r2SCANh predicts that Ti₇SiO₁₆ [R32, rhombohedral] has a net magnetic moment of 0.00 μB/atom.
DFT (r2SCAN) gives Y5Ga2Pb13 [P2/m] a net magnetic moment of 0.00 μB/atom.
r2SCAN+U+rVV10 predicts that Mg₃CuO₄ [I4/mmm, tetragonal] has a net magnetic moment of 0.00 μB/atom.
r2SCAN+rVV10 predicts that Sb₂O₂ClF [Pc, monoclinic] has a net magnetic moment of 0.00 μB/atom.
DFT (r2SCAN) gives Ga₄Ir₃Ge₃ [Im3̄m, cubic] a net magnetic moment of 0.00 μB/atom.
DFT-PBEsol predicts that AlY₂LiB₈ [Amm2, orthorhombic] has a net magnetic moment of 0.00 μB/atom.
r2SCAN+rVV10 gives In₃AuTe₅ [R3, rhombohedral] a net magnetic moment of 0.00 μB/atom.
DFT (r2SCAN) predicts that Cd₂PrKS₄ [P3̄m1, trigonal] (remark: 4f moments left out) has a net magnetic moment of 0.00 μB/atom.
DFT (r2SCAN) gives Al₃Cu [Cmcm, orthorhombic] a net magnetic moment of 0.00 μB/atom.
hybrid DFT (HSE06) gives MgAg₂GeTe₄ [I4̄2m, tetragonal] a net magnetic moment of 0.00 μB/atom.
r2SCAN+rVV10 predicts that SO₂ [Aea2, orthorhombic] has a net magnetic moment of 0.00 μB/atom.
DFT (r2SCAN) predicts that PtRuTc₆ [P6̄m2, hexagonal] has a net magnetic moment of 0.00 μB/atom.